Compound; Case; Method; Result
seventh intermediate in the aqueous cleavage of the Si-N bond of Si(NH2)2(OH)-NHSiH3 (a cluster model of silicon nitride) by water (helped by H3PO4); "3 further explicit waters, etchant at 1 mol/L, associative path; at this point: adduct"; B3LYP-D4/C-PCM; internuclear distance of the scissile Si–N bond to the leaving group 1.960 Å
the third transition state in the aqueous cleavage of the Si-N bond of Si(NHSiH3)2F-NHSiH3 (a cluster model of silicon nitride) by F⁻; "3 further explicit waters, etchant at 1 mol/L, associative path; at this point: Si-F forms"; B3LYP-D4/C-PCM; "internuclear distance of the scissile Si–N bond to the leaving group 1.768 Å; imaginary-mode frequency νi (magnitude) 144 cm⁻¹; length of the forming Si–F bond 2.286 Å; angle between the forming bond and the leaving-group bond 166 degrees"
second transition state in the aqueous cleavage of the Si-N bond of SiF2-NH in the ring SiF2NH(SiH2NH)2 (a cluster model of silicon nitride) by OH⁻; "3 further explicit waters, etchant at 1 mol/L, associative path; at this point: H transfer"; B3LYP-D4/C-PCM; "internuclear distance of the scissile Si–N bond to the leaving group 1.930 Å; imaginary-mode frequency νi (magnitude) 994 cm⁻¹"
Si(NH2)3-NHSiH3 (silicon nitride cluster model) + H2O at the first intermediate of HF-assisted Si-N cleavage in aqueous solution; "3 further explicit waters, etchant at 1 mol/L, associative path; at this point: adduct"; B3LYP-D4/C-PCM; "internuclear distance of the scissile Si–N bond to the leaving group 1.727 Å; d(Si–O) of the new bond 2.030 Å; angle subtended at the central atom by the added group and the leaving group 89 degrees"
the third intermediate in the aqueous cleavage of the Si-N bond of SiF3-NHSiH3 (a cluster model of silicon nitride) by H2F3⁻; "3 further explicit waters, etchant at 1 mol/L, associative path; at this point: adduct"; B3LYP-D4/C-PCM; "internuclear distance of the scissile Si–N bond to the leaving group 1.967 Å; d(Si–O) of the new bond 1.845 Å; angle subtended at the central atom by the added group and the leaving group 90 degrees"
second transition state in the aqueous cleavage of the Si-N bond of Si(OH)3-NHSiH3 (a cluster model of silicon nitride) by HF with H3O⁺; "3 further explicit waters, etchant at 1 mol/L, its parts already together, associative path; at this point: Si-N breaks"; B3LYP-D4/C-PCM; "internuclear distance of the scissile Si–N bond to the leaving group 2.421 Å; imaginary-mode frequency νi (magnitude) 152 cm⁻¹"
the third intermediate in the aqueous cleavage of the Si-N bond of Si(NHSiH3)2F-NHSiH3 (a cluster model of silicon nitride) by HF with H3PO4; "3 further explicit waters, etchant at 1 mol/L, its parts already together, associative path; at this point: adduct"; B3LYP-D4/C-PCM; "internuclear distance of the scissile Si–N bond to the leaving group 1.935 Å; d(Si–O) of the new bond 1.890 Å; angle subtended at the central atom by the added group and the leaving group 87 degrees"
first transition state (TS1) for aqueous Si-N scission in the SiCN model cluster Si(NH2)3-N(CH3)SiH3 by HF in the presence of H3O⁺; "3 further explicit waters, etchant at 1 mol/L, its parts already together, associative path; at this point: Si-F forms"; B3LYP-D4/C-PCM; "internuclear distance of the scissile Si–N bond to the leaving group 1.720 Å; imaginary-mode frequency νi (magnitude) 127 cm⁻¹; length of the forming Si–F bond 2.333 Å; angle between the forming bond and the leaving-group bond 174 degrees"